Simulation summary

Calculations on IrMn3F12 (Im-3m) with PBE+U yield a formation energy of -2.50 eV/atom.
With DFT (LDA), we obtain for TlBiMo2O6 (Pmm2) (remark: doubtful: it includes the strain energy of another functional's geometry) a formation energy of -1.66 eV/atom.